Simulation summary

Calculations on sigma-9 (221)[1-10] symmetric tilt grain boundary in bcc Mo containing Mn (lowest-energy site, one solute atom per 0.89 nm²) with r2SCAN yield a shortest Mn-Mo distance from the solute of 2.36 Å, a Bader charge of the Mn solute of -0.15 e, a Hirshfeld magnetic moment of the Mn solute of 2.37 μB and a Voronoi volume of the Mn solute of 14.1 Å³.